Crystal & Symmetry & Theory & Remark & Bulk-to-shear modulus ratio & Longitudinal wave speed c_L [km s⁻¹] & Shear-wave speed c_s [km s⁻¹] & Average sound velocity [km s⁻¹] & θ_D [K] & Theoretical minimum κ_L [W/(m K)] & experimental value \\
\hline
CaAl2Si2-type BaMg2As2 & P-3m1 & r2SCAN+rVV10 & - & 1.36 & 4.91 & 2.99 & 3.31 & 329 & 0.68 & - \\
InAsO4 & I4_1/a & DFT-r2SCAN & - & 2.82 & 6.09 & 2.99 & 3.36 & 451 & 1.4 & - \\
AlPS4 & I-4 & DFT-r2SCAN & - & 1.47 & 4.75 & 2.84 & 3.14 & 330 & 0.72 & - \\
Ta2O5 & Cm & DFT-r2SCAN & - & 1.89 & 5.55 & 3.09 & 3.45 & 439 & 1.2 & Ta2O5 (phase not stated): longitudinal speed of sound 4.8 km/s (textured polycrystalline sputtered film), transverse speed of sound 2.6 km/s (textured sputtered film, surface acoustic waves) \\
AgFe(CO3)2 & R-3 & r2SCAN+U & - & 2.60 & 5.50 & 2.77 & 3.11 & 418 & 1.3 & - \\
KEu2I5 & P21/c & r2SCAN+rVV10 & - & 1.91 & 2.61 & 1.45 & 1.61 & 142 & 0.27 & - \\
Mn2Al3 & P4_132 & DFT-r2SCAN & metallic, and in good metals electrons carry most of the heat & 1.37 & 6.06 & 3.69 & 4.07 & 503 & 1.3 & - \\
SmRu2P2 & I4/mmm & DFT-r2SCAN & metallic, and in good metals electrons carry most of the heat & 1.51 & 5.78 & 3.43 & 3.80 & 449 & 1.1 & - \\
LiZnBO3 & P-1 & DFT-r2SCAN & - & 2.21 & 6.42 & 3.41 & 3.81 & 529 & 1.6 & - \\
Ti5C4N & R-3m & DFT-r2SCAN & metallic, and in good metals electrons carry most of the heat & 1.31 & 10.4 & 6.41 & 7.08 & 978 & 2.8 & - \\
CdP2 & Pna21 & DFT-r2SCAN & - & 2.06 & 4.98 & 2.70 & 3.01 & 314 & 0.71 & - \\
ScCuSi3 & P2/m & DFT-r2SCAN & metallic, and in good metals electrons carry most of the heat & 1.66 & 7.06 & 4.08 & 4.53 & 538 & 1.3 & - \\
CaGa2Al6 & P4/mmm & DFT-r2SCAN & metallic, and in good metals electrons carry most of the heat & 1.89 & 6.08 & 3.38 & 3.77 & 428 & 1.0 & - \\
C8H7O2RbTe & P2_1/c & r2SCAN+rVV10 & - & 2.11 & 2.97 & 1.60 & 1.79 & 229 & 0.63 & - \\
LaInO3 & P6_3/mmc & DFT-r2SCAN & - & 2.58 & 5.80 & 2.93 & 3.28 & 390 & 1.0 & - \\
Sr2Co3RuGe4 & P-4m2 & DFT-r2SCAN & metallic, and in good metals electrons carry most of the heat & 1.37 & 4.70 & 2.86 & 3.16 & 357 & 0.84 & - \\